We ran PBEsol on rescaled r²SCAN geometries (VASP) on W on Al's site at the coherent twin boundary on (111) in Al3Sc (Pm-3m) (a mirror twin, relative to its site in the bulk) (remark: not checked against measurements) and found that its segregation energy at a site with 8 aluminum and 4 scandium neighbours, 0.0 Å from the fault centre is -0.092 eV and its segregation energy at a site with 8 aluminum and 4 scandium neighbours, 2.3 Å from the fault centre is -0.046 eV. When an added Cl atom (bonded to 2 Hf at 2.35 to 2.51 Å and 1 Ti at 2.69 Å; 2.4 Å into the amorphous HfO2 from the electrode's outer plane) at Cl on O's site (2.4 Å into the amorphous HfO2 from the electrode's outer plane) in a stack of TiN(001)/a-HfO2/a-SiO2/TiN(001) with 1.7 nm⁻² of excess O is calculated with PBEsol ΔSCF on r²SCAN geometries (remark: atoms' shifts narrowly missed their lab check; one small model of the interface; the stack has a lower, rebuilt form; includes a wider rearrangement of the stack; the oxide's binding energies are probably too high), the Cl 2p3/2 CEBE (zero at EF, scale calibrated to one measured line) is 200.45 eV. When the reaction SiCl4* → SiCl3* + Cl* on Si-terminated Mo3Si(110) precovered with 8.9 O per nm² (1.35 nm² cell) is calculated with optB88-vdW//rev-vdW-DF2 (remark: the same calculation in rev-vdW-DF2 missed its lab check on clean surfaces' barriers; the layer has a lower arrangement that the search missed; the layer rearranges into a higher form than its reference, and a lower one may exist), the reaction barrier measured from the adsorbed reactant is 1.31 eV and the transition-state energy relative to the gas-phase reactant is 0.69 eV. When Na interstitial migration in GaSb-I (path: the lowest for long-range travel, charge +1) is calculated with DFT-PBEsol (remark: not checked against measurements), the ΔP_min, lowest principal value of the transition-state elastic dipole tensor less the orientational average of the ground-state one (P > 0 for expansion) is -2.2 eV, the ΔP2 (ΔP1 ≤ ΔP2 ≤ ΔP3), principal values of the saddle-point elastic dipole minus the orientation-averaged ground-state dipole, positive = expansive is 3.8 eV and the largest eigenvalue of ΔPij = Pij(saddle) − ⟨Pij(ground state)⟩ averaged over orientations (positive for lattice expansion) is 3.8 eV. When *SiICH2CHCH2 → *SiCH2CHCH2 + *I on the Co/Si-terminated CoSi2(110) facet is calculated with harmonic transition-state theory on optB88-vdW//rev-vdW-DF2 (remark: the same calculation in rev-vdW-DF2 missed its lab check on barriers), the lg(k_rev/s⁻¹) at 300 °C, site-normalised, unit coverages is 7.4. We ran r²SCAN+rVV10 on 2H-stacked WS2 (P63/mmc) in which manganese substitutes for 4.17% of the tungsten atoms (impurity density 7.7×10²⁰ cm⁻³) (bulk layered crystal, periodic array of neutral dopants, at the undoped r2SCAN+rVV10 lattice, site symmetry mm2) (remark: not checked against measurements; another form is close in energy, and other methods may prefer it) and found that its average distance from Mn to its nearest neighbors is 2.322 Å, its smallest interatomic separation between Mn and its nearest neighbors (NN) is 2.302 Å, its length of the longest bond between manganese and its nearest neighbours is 2.332 Å, its off-site displacement of the manganese atom is 0.11 Å, its M_tot per dopant is 1 Bohr magnetons and its mean radius R1 of the replaced atom's first coordination shell in the dopant-free host is 2.409 Å. When sphalerite-structure AlN:(Be,Ge) with 8.33 at.% Be and 8.33 at.% Ge relative to all cations (stress-free, one quasi-random Al40Be4Ge4N48 cell) is calculated with r²SCAN+rVV10, the effective CN of N is 4.0 and the average length of bonds to N is 1.879 Å. When a shorted capacitor of polar (Pca21) Hf0.5Zr0.5O2 (001) between RuAl(110) electrodes (8 cation planes thick, ordered alloy, CsCl-type RuAl strained to fit the film, abrupt single-domain model, polarization counted from cubic fluorite, with 1 O added for each outermost cation at its top interface) is calculated with RPBE on r²SCAN+rVV10 geometries (remark: not checked against measurements; an electrode reconstructed; such voltages were far off in lab checks, mostly with the wrong sign), the built-in bias Vbi (TE minus BE electron barrier, D = 0) is -0.07 V.